{"compound": "c-titanium(IV) sulfide", "experiment": "TiS2 (CdI2 type, P-3m1): cohesive energy = 326.2 kcal/mol, or 4.715 eV per atom; TiS2 (P-3m1): density = 3.22 g/cm³ (approximate)", "method": "DFT-PBE", "density [g/cm3]": 3.13, "energy relative to the most stable decomposition products [meV per atom]": 23, "cohesive energy Ec [eV per atom]": 5.08, "DOS at EF [per eV per atom]": 0.04}
{"compound": "Cs3PO4", "space_group": "Pmmn", "method": "DFT-PBE", "density [g/cm3]": 4.45, "energy relative to the most stable decomposition products [meV per atom]": 13, "cohesive energy Ec [eV per atom]": 4.38}
{"compound": "trigonal I2 Ra2 S1", "space_group": "P-3m1, No. 164", "method": "DFT-r2SCAN", "density [g/cm3]": 5.13, "energy relative to the most stable decomposition products [meV per atom]": 97, "cohesive energy Ec [eV per atom]": 3.73}
{"compound": "tetragonal As1 Mn1 Zn1", "space_group": "P4/nmm, No. 129", "method": "DFT-r2SCAN", "density [g/cm3]": 6.70, "cohesive energy Ec [eV per atom]": 2.65, "DOS at EF [per eV per atom]": 0.35}
{"compound": "monoclinic Li1 Nd1 O2", "space_group": "P2₁/c, No. 14", "method": "DFT-r2SCAN", "density [g/cm3]": 6.15, "energy relative to the most stable decomposition products [meV per atom]": -9}
{"compound": "trigonal bismuth oxide fluoride", "space_group": "P31m, No. 157", "experiment": "BiOF (zavaritskite, P4/nmm): density = 9.21 g/cm³ (from X-ray cell)", "method": "r2SCAN+D4", "density [g/cm3]": 8.99, "energy relative to the most stable decomposition products [meV per atom]": 158}
{"compound": "TaO2Cl", "space_group": "Imm2", "method": "r2SCAN+rVV10", "density [g/cm3]": 6.13, "energy relative to the most stable decomposition products [meV per atom]": 48, "cohesive energy Ec [eV per atom]": 6.48}
{"compound": "KNaCoO3", "space_group": "C2/c", "method": "r2SCAN+U", "density [g/cm3]": 3.52}
{"compound": "orthorhombic potassium nickel trichloride", "space_group": "Imma, No. 74", "method": "r2SCAN+rVV10", "density [g/cm3]": 3.14, "energy relative to the most stable decomposition products [meV per atom]": 29, "cohesive energy Ec [eV per atom]": 3.53}
{"compound": "tetragonal Ge1 Nd1 P1 Th1", "space_group": "I4₁md, No. 109", "method": "r2SCAN+rVV10", "density [g/cm3]": 7.47, "energy relative to the most stable decomposition products [meV per atom]": 13, "DOS at EF [per eV per atom]": 0.20}
{"compound": "orthorhombic (Cl₂)₂·H₂O", "space_group": "Fdd2, No. 43", "method": "r2SCAN+D4", "density [g/cm3]": 1.93, "energy relative to the most stable decomposition products [meV per atom]": 40}
{"compound": "LiCo2", "space_group": "Fd-3m", "method": "DFT-PBE", "density [g/cm3]": 5.48, "energy relative to the most stable decomposition products [meV per atom]": 167, "cohesive energy Ec [eV per atom]": 3.72, "DOS at EF [per eV per atom]": 0.83}